* CuO4Pt3 [Pmna], temperature: 300: Boltzmann equation in r²SCAN+rVV10 (remark: without scattering by spins) direction-averaged lattice thermal conductivity κL at room temperature from dispersion-corrected r2SCAN 51.4 W/m-K, r2SCAN BTE phonon thermal conductivity κph in the direction of poorest heat conduction at room temperature 38.08 W/m-K, lattice thermal conductivity anisotropy ratio κ_max/κ_min at room temperature (BTE, r2SCAN) 1.63